First-principles data

PBE0 run on α-quartz SiO2, germanium–sulfur complex (Ge_Si–S_O) finished: association energy ((Ge_Si–S_O)^• formed from Ge_Si^× + S_O^•, energy cost of separating the pair) = 0.45 eV, association energy ((Ge_Si–S_O)^× formed from Ge_Si^× + S_O^×, energy cost of separating the pair) = 0.67 eV, association energy ((Ge_Si–S_O)′ formed from Ge_Si′ + S_O^×, energy cost of separating the pair) = 1.03 eV
PBE0 run on polar orthorhombic HfO2 (Pca21), silicon–tantalum complex (Si_Hf–Ta_Hf) (remark: some electrons of Si_Hf–Ta_Hf(-4) may be the host's own; the host may rearrange around Si_Hf–Ta_Hf(-4)) finished: association energy ((Si_Hf–Ta_Hf)′′′′ formed from Si_Hf′′ + Ta_Hf′′, energy cost of separating the pair) = -0.06 eV
DFT-HSE06 run on HfZrO4 (Pc), lanthanum–scandium complex (La_Zr–Sc_Hf), ordered alloy structure (remark: the host may rearrange around La_Zr–Sc_Hf(+2); the host may rearrange around La_Zr(+1); the host may rearrange around Sc_Hf(+1)) finished: association energy ((La_Zr–Sc_Hf)^•• formed from La_Zr^• + Sc_Hf^•, energy cost of separating the pair) = 1.04 eV
DFT-HSE06 run on monoclinic ZrO2 (P21/c), germanium–scandium complex (Ge_Zr–Sc_Zr) (remark: the host may rearrange around Ge_Zr–Sc_Zr(+1)) finished: association energy ((Ge_Zr–Sc_Zr)^• formed from Ge_Zr^• + Sc_Zr^×, energy cost of separating the pair) = 0.32 eV